Calculated properties

According to vdW-DF-cx, Mo2N (I4_1/amd, no. 141) has a density of states within about 0.2 eV of the Fermi level of 0.707 states/eV per atom. At the PBEsol level, Ta2Nb7 (C2/m) (at 2 GPa) shows a density of states within about 0.2 eV of the Fermi level of 1.398 states/eV per atom. According to rev-vdW-DF2, Ca2Ir3As4 (P4mm) (-0.75% uniaxial strain along [001]) (remark: doubtful) has a density of states within about 0.2 eV of the Fermi level of 0.402 states/eV per atom. According to BEEF-vdW, Zr6GeP2 (P-62m) has a density of states within about 0.2 eV of the Fermi level of 0.328 states/eV per atom. According to SOGGA, NiPtAgCuAl4 (Pmm2, no. 25) has a density of states within about 0.2 eV of the Fermi level of 0.269 states/eV per atom. At the r2SCAN level, InAl2C (P6_3/mmc, no. 194) (at 4 GPa) shows a density of states within about 0.2 eV of the Fermi level of 0.117 states/eV per atom. At the rSCAN level, ZrNbTa2Ge2 (P4mm, no. 99) shows a density of states within about 0.2 eV of the Fermi level of 0.406 states/eV per atom. According to r2SCAN, In3S4 (Cmmm, no. 65) (-1% uniaxial strain along [010]) has a density of states within about 0.2 eV of the Fermi level of 0.134 states/eV per atom and a uniaxial stress, positive in tension of -1.037 GPa. According to LDA, TiSe2 (P6_3mc, no. 186) (at 4 GPa) has a density of states within about 0.2 eV of the Fermi level of 0.361 states/eV per atom. According to r2SCAN, RhCo5Ir3 (Imm2, no. 44) has a density of states within about 0.2 eV of the Fermi level of 1.153 states/eV per atom, a spin polarisation near the Fermi level of -32.27 % and a largest spin moment on one atom of 1.956 μB. At the r2SCAN+rVV10 level, Sc2Rh4ZnSn (R-3m, no. 166) shows a density of states within about 0.2 eV of the Fermi level of 0.168 states/eV per atom. At the HSE06 level, Pt4NiCu3 (P4/mmm, no. 123) (+3% uniaxial strain along [100], other dimensions held) shows a density of states within about 0.2 eV of the Fermi level of 0.343 states/eV per atom, a spin polarisation near the Fermi level of -9.81 % and a largest spin moment on one atom of 1.362 μB. According to PBEsol, Y3PdNiCuGa3 (P-6, no. 174) (on the lattice of Y3PdNiCuAl3) has a density of states within about 0.2 eV of the Fermi level of 0.756 states/eV per atom. At the r2SCAN level, Al2VCr2N5 (R3m) (on the lattice of Hf2VCr2N5) (remark: doubtful) shows a density of states within about 0.2 eV of the Fermi level of 0.112 states/eV per atom, a spin polarisation near the Fermi level of -94.81 % and a largest spin moment on one atom of 2.931 μB. According to LDA, BaSn (Cmcm, no. 63) (remark: doubtful) has a density of states within about 0.2 eV of the Fermi level of 0.459 states/eV per atom. According to LDA, Co3Pd (P6_3/mmc, no. 194) (spins ferromagnetic) has a density of states within about 0.2 eV of the Fermi level of 0.748 states/eV per atom, a spin polarisation near the Fermi level of -58.62 % and a largest spin moment on one atom of 1.763 μB. At the vdW-DF level, Sr6In2O (Fm-3m, no. 225) shows a density of states within about 0.2 eV of the Fermi level of 1.206 states/eV per atom. According to r2SCAN, In3RbNa2BiAs (P3m1, no. 156) has a density of states within about 0.2 eV of the Fermi level of 0.143 states/eV per atom. At the HLE17 level, Zr2Ti4GeAs2 (Amm2, no. 38) (+3% biaxial strain in the (001) plane, other dimensions held) shows a density of states within about 0.2 eV of the Fermi level of 0.592 states/eV per atom. At the r2SCAN level, ScInTe2 (P-3m1, no. 164) shows a density of states within about 0.2 eV of the Fermi level of 0.118 states/eV per atom, a shear modulus (Hill average) of 19.01 GPa, a Young's modulus (Hill average) of 47.99 GPa, an elastic constant C11 of 58.47 GPa, an elastic constant C12 of 20.11 GPa and an elastic constant C13 of 21.16 GPa. According to r2SCAN, MnPSiO (Pmc2_1, no. 26) has a density of states within about 0.2 eV of the Fermi level of 0.292 states/eV per atom, a spin polarisation near the Fermi level of -72.20 % and a largest spin moment on one atom of 3.973 μB. According to AM05, Ta3WB3 (R3m, no. 160) (+2.25% uniaxial strain along [0001]) has a density of states within about 0.2 eV of the Fermi level of 0.424 states/eV per atom. At the PBEsol level, Ba2HfNbSe6 (P4/mmm, no. 123) shows a density of states within about 0.2 eV of the Fermi level of 0.309 states/eV per atom. At the HSE12 level, NiAg4 (Immm, no. 71) (on the lattice of AuAg4) shows a density of states within about 0.2 eV of the Fermi level of 0.288 states/eV per atom.